Computed values

When PtCoO2(01-12) on a MoP(10-11) substrate is calculated with r2SCAN+rVV10, the work of interfacial separation is 2.78 J m⁻², the shortest film–substrate distance is 2.06 Å and the work function of PtCoO2 minus that of MoP is 0.53 eV.

We ran r2SCAN+rVV10 on CuInS2(110) covered by GaAs(110) and found that its valence band lineup (GaAs measured from CuInS2) is 0.11 eV.

When Mo on GaAs is measured, the Schottky barrier for electrons is 0.98 eV (298 K, sputtered contact, as-deposited, heavily doped n-type, C-V) and the Schottky barrier for holes is 0.575 eV (p++ heavily doped). When the Mo–GaAs(110) interface is calculated with r2SCAN with HSE06 band edges (remark: this method failed a lab check: a barrier's change between two contacts on one III–V crystal; this method failed a lab check: a barrier's change between two nitrides or other such compounds on Si or Ge), the n-type Schottky barrier height is 0.43 eV and the p-type Schottky barrier height is 0.79 eV.

When the ZrSiSe/monolayer GaS junction is calculated with r2SCAN+rVV10, the unrelaxed work of separation W_sep is 0.244 J m⁻², the monolayer–substrate separation is 3.43 Å, the work function Φ of the contact is 4.891 eV and the vacuum level shift on adding the 2D layer is -0.009 eV.

We ran r2SCAN on substitutional Sc on the Ni site at the NiSi2(001)/Si(001) interface (1.69×10¹⁴ per cm²) (remark: another sort of site lies lower; a lone dopant may differ; an idealized interface; this method failed its lab check) and found that its interface segregation energy with respect to a bulk-like site in NiSi2 is -2.18 eV.

When the ThSe(100)/CdP2(100) interface is calculated with r2SCAN+rVV10 with HSE06 band edges (remark: this method failed a lab check: a barrier's change between two metals on one substrate), the n-type Schottky barrier height is 0.58 eV and the p-type Schottky barrier height is 1.54 eV.

When P-6m2 NbN(10-10) on Pbam Ca2SnO4(111) is calculated with r2SCAN+rVV10 (remark: this method failed a lab check: work of separation), the work of interfacial separation is 1.29 J m⁻².

When MgTe2(100) on a Ga3PO7(11-20) substrate is calculated with r2SCAN+rVV10, the work of interfacial separation is 1.20 J m⁻², the shortest film–substrate distance is 1.96 Å and the interface dipole barrier is -0.17 eV.

We ran r2SCAN with HSE06 band edges on the WSi2–Si(001) interface, with Sc segregation (remark: this method failed its lab check) and found that its n-type Schottky barrier height is 0.46 eV and its p-type Schottky barrier height is 0.66 eV.

We ran dielectric-dependent PBE0 on the monolayer MoSe2–Al0.8Ga0.2O1.5 interface (remark: a learned potential made the glass; this method failed its lab check) and found that its theoretical forbidden gap width of the dielectric is 6.601 eV.

We ran r2SCAN+rVV10 on Nb5B6(010) on a GaP(110) substrate (remark: this method failed a lab check: work of separation) and found that its work of interfacial separation is 3.25 J m⁻².

When the Y4C5(100)/cubic CdSe(110) interface is calculated with r2SCAN+rVV10 with HSE06 band edges (remark: this method failed a lab check: a barrier's change between two metals on one substrate), the n-type Schottky barrier height is -0.08 eV and the p-type Schottky barrier height is 1.47 eV.

We ran r2SCAN+rVV10 on Ni(111) on a fcc Co(111) substrate and found that its work of interfacial separation is 5.12 J m⁻², its shortest film–substrate distance is 2.45 Å and its work function of Ni minus that of Co is -0.27 eV.

When Hf3W on amorphous SiO2 is calculated with r2SCAN (remark: a learned potential made the glass), the effective workfunction Φ_eff is 3.657 eV, the vacuum work function of the separated metal slab is 3.447 eV and the unrelaxed work of separation is 3.700 J m⁻².

When InGaN2(010) [wurtzite (10-10)] covered by SrZnF4(101) is calculated with r2SCAN+rVV10 with HSE06 band edges, the valence band lineup (SrZnF4 measured from InGaN2) is -3.66 eV and the conduction band lineup (SrZnF4 measured from InGaN2) is 2.40 eV.

When 4H SiC(11-20) on a KF(100) substrate is calculated with r2SCAN+rVV10, the work of interfacial separation is 1.01 J m⁻², the shortest film–substrate distance is 1.73 Å and the interface dipole barrier is 4.81 eV.